a free-standing (111) film of 8 cation layers cut from polar orthorhombic (Pca21) Hf0.5Zr0.5O2, polar axis c, Hf and Zr in alternate planes, with 4 × (O replaced by 2 F) on each face per 45 Å² cell
functional: one-shot HSE06 on r2SCAN+rVV10 orbitals and geometries
remark: not checked against measurements; the k-mesh can miss a band edge
ionization potential of the negatively polarized surface: 9.59 eV
EA (negative polar face): 5.81 eV
calculated energy gap (counting any surface states): 3.78 eV

freestanding (010)-oriented HfO<sub>2</sub> thin film 6 cation layers thick, cut from the ferroelectric orthorhombic Pca2_1 phase, top and bottom surfaces each with 2 adsorbed NH<sub>3</sub> per 26 Å² cell, polar direction c
functional: HSE06 on r2SCAN+rVV10 geometries
remark: this method missed its lab check; sensitive to the arrangement of H; the k-mesh can miss a band edge
ionization energy from the bulk VBM averaged over both surfaces: 5.19 eV

isolated slab with 6 metal-atom layers built from bulk P21/c ZrO<sub>2</sub> in the (111) orientation, Zr-site Al doping in the outermost metal layer, 2 Al and 1 vacant O site per 49 Å² of film, uncapped
functional: r2SCAN+rVV10
remark: not checked against measurements; the k-mesh can miss a band edge
IE (dopant-side face): 7.30 eV
E<sub>vac</sub> − E<sub>VBM</sub> at the far surface: 7.03 eV
surface electron affinity on the side of the slab closer to the dopants: 3.20 eV
EA (far face): 2.92 eV
calculated energy gap (counting any surface states): 4.10 eV

freestanding (001)-oriented ZrO<sub>2</sub> thin film 2 cation layers thick, cut from the ferroelectric orthorhombic Pca2_1 phase, polar axis: c, supercell: 1x2, area: 53 Å², O²⁻ moved from − face to + face: 1 per supercell, face signs: as-cut polarization
functional: r2SCAN+rVV10
remark: not checked against measurements; the film left that phase as it relaxed, and what it became depends on the search; the k-mesh can miss a band edge
ionization potential (IP) on the positive-polarization side: 8.18 eV
ionization potential of the negatively polarized surface: 8.18 eV
E<sub>ea</sub> (positively polarised face): 3.94 eV
EA (negative polar face): 3.94 eV